- Ba3V3C2O12 (space group P-62m): PBE+U largest spin moment on one atom 1.680 μB
- Y2Cr5Ga9 intermetallic (space group I4/mmm): DFT (PBE) largest spin moment on one atom 2.960 μB